First-principles data

We ran HSE06//r2SCAN+rVV10 on 4H-SiC(11$\bar{2}$0) + 7.5 HCl/nm² (adsorbed on the bare surface) (1.07 nm² cell) (remark: r2SCAN+rVV10 missed its lab check on level shifts) and found that its shift of the vacuum level from the unmodified surface (against the potential deep in the slab) is 0.52 eV.
We ran r2SCAN+rVV10 on the band of the bend of OH bonded to Ga and In (the highest in wavenumber of 3 such; one mode per cell) at the reacting site before the step O-H* + AlMe3 → O-AlMe2* + CH4 on InGaZnO$_4$ (amorphous, surface OH: 6.9 nm⁻²) (1.2 nm² cell) (remark: not checked against measurements; one small patch, and a learned potential made the glass) and found that its infrared intensity (per cell, field normal to the surface) is 8.2 km/mol.